At the r2SCAN+rVV10 level, C1 N1 Nb1 O3 [P2₁, No. 4] shows a static k value of 10.